First-principles data

Q: What does r²SCAN with HSE06 band edges give for the point defect N_O in La2SiO4Se (No. 57) (Wyckoff 8e, fractional coordinates (0.45, 0.23, 0.62), defect formation energy minimized over allowed chemical potentials)?
A: The charge-state 0 formation energy (EF at the VB maximum) is 1.25 eV.

Task: estimate the r²SCAN+rVV10 result for a tetragonal BaSrTi2O6(110) [perovskite (100)]/orthorhombic Rb2Se3(010) stack.
Answer: interfacial dipole 1.96 eV

Task: estimate the r²SCAN+rVV10 result for IrLa3As (No. 63).
Answer: elastic anisotropy (universal index) 2.7

Task: estimate the DFT (r2SCAN) result for K2Li3IrO6 (C2/m).
Answer: calculated energy gap including spin-orbit interaction 0.17 eV

Q: What does r²SCAN+SOC give for V5Ge3 (No. 140)?
A: The magnetic anisotropy energy density is 0.13 MJ/m³ and the anisotropy energy E_ani is 0.022 meV per magnetic atom.

Q: What does HSE06+SOC give for ScCuCaTe3 (No. 11)?
A: The thermopower of the undoped material at 300 K assuming DOS-proportional scattering is 379 uV/K and the thermopower of the undoped material at 600 K assuming DOS-proportional scattering is -5 uV/K.

Q: What does DFT (r2SCAN) give for Co5Y (No. 191)?
A: The spin polarisation at the Fermi level is -65 %.

Task: estimate the r²SCAN+rVV10 result for a bilayer with BiTeCl on top of In2Se3-oct.
Answer: interfacial dipole -0.039 eV

Q: What does r²SCAN+SOC give for Fe9Nb2Sc (No. 166)?
A: The magnetic anisotropy energy density is 0.43 MJ/m³, the anisotropy energy E_ani is 0.049 meV per magnetic atom, the μ₀H_a is 0.83 T, the magnetic hardness parameter κ is 0.57 and the theoretical maximum energy product is 336 kJ/m³.

Task: estimate the r²SCAN with hybrid band edges result for amorphous Al0.7Ga0.3O1.5 on monolayer WSe2 (remark: a learned potential made the glass; this method failed its lab check).
Answer: electron injection barrier 0.235 eV

Q: What does r²SCAN+SOC give for electron transport in Zr2HfSe6 (No. 164) (remark: The undoped crystal's own electrons and holes change the coefficient by 10 μV/K or more up to 10¹⁹ per cm³ at 600 K and up to 10¹⁹ at 900 K, and the second set's often at heavier doping and lower temperature too. Those values hang on the gap, and on giving electrons and holes the same relaxation time. r2SCAN usually makes a gap too narrow. HSE06 gives these bands a gap of 0.82 eV)?
A: The maximum S²σ/τ at 300 K is 16 ×10¹⁰ W/(m K² s), the maximum S²σ/τ at 600 K is 48 ×10¹⁰ W/(m K² s) and the maximum S²σ/τ at 900 K is 85 ×10¹⁰ W/(m K² s).

Task: estimate the r²SCAN with HSE06 band edges result for Y on Ba's site in BaTaF7 (Pa-3) (site 4b at 0.5 0.5 0.5, in the growth that favours it most) (remark: further charges may be stable).
Answer: formation energy (EF = Eg/2) -1.14 eV

Task: estimate the DFT (r2SCAN) result for the 193Ir Mössbauer spectrum of YTaIr2Al (I-4m2).
Answer: Ir Mössbauer ΔEQ -3.90 mm/s, electric field gradient Vzz at Ir -23.4 ×10²¹ V/m² and asymmetry parameter η of the Ir EFG tensor 0.70

Q: What does r²SCAN+rVV10 give for the Tl(0001)–1L ZrNCl interface?
A: The E_vac(with sheet) − E_vac(without sheet) is 1.151 eV.

Q: What does DFT (r2SCAN) give for 197Au Mössbauer spectroscopy of AuGe5Se4 (No. 139)?
A: The Au Mössbauer ΔEQ is -0.24 mm/s.

Task: estimate the HSE06+SOC result for electron transport in LaTe3 (lanthanum tritelluride) (No. 63).
Answer: Seebeck coefficient at 300 K and a carrier concentration of 1e+18 cm⁻³ 0 uV/K, Seebeck coefficient at 300 K and a carrier concentration of 1e+19 cm⁻³ 0 uV/K, Seebeck coefficient at 300 K and a carrier concentration of 1e+20 cm⁻³ 0 uV/K and Seebeck coefficient at 300 K and a carrier concentration of 1e+21 cm⁻³ 0 uV/K

Task: estimate the DFT (r2SCAN) result for 193Ir Mössbauer spectroscopy of IrNi6V2 (No. 12).
Answer: Ir Mössbauer ΔEQ -3.31 mm/s, electric field gradient Vzz at Ir -21.3 ×10²¹ V/m² and asymmetry parameter η of the Ir EFG tensor 0.22

Task: estimate the r²SCAN+rVV10 result for 197Au Mössbauer spectroscopy of Bi2AuCs5 (No. 166).
Answer: Au Mössbauer ΔEQ -4.65 mm/s, electric field gradient Vzz at Au -43.8 ×10²¹ V/m² and asymmetry parameter η of the Au EFG tensor 0.00

Task: estimate the r²SCAN+rVV10 with HSE06 band edges result for P21/c Bi2O3(010) on P42/mnm ZnF2(101) (remark: this method missed its lab check).
Answer: Ec(Bi2O3) - Ec(ZnF2) -0.18 eV

Task: estimate the r²SCAN+rVV10 with HSE06 band edges result for the point defect Eu_Sn in Cs2SnN6H12 (No. 147) (in equilibrium with the host's decomposition products).
Answer: formation energy (EF = Eg/2) 1.17 eV

Q: What does DFT (r2SCAN) give for BiP4O12 (No. 15)?
A: The me* is 19.00 m_0.

Task: estimate the DFT (r2SCAN) result for 193Ir Mössbauer spectroscopy of Ir2ZnS4 (No. 227).
Answer: Ir Mössbauer ΔEQ -2.04 mm/s, electric field gradient Vzz at Ir -13.2 ×10²¹ V/m² and asymmetry parameter η of the Ir EFG tensor 0.00

Task: estimate the DFT (r2SCAN) result for the a-Al0.8Zr0.2O1.6–Si interface (remark: a learned potential made the glass; this method failed its lab check).
Answer: insulator density 3.479 g/cc and ε∞ of the gate dielectric 3.009

Task: estimate the DFT (r2SCAN) result for Rb2LiLaB2O6 (No. 14) (at a temperature of 300 K).
Answer: median phonon MFP for thermal transport 13 nm and median phonon scattering time for heat-carrying modes 7.1 ps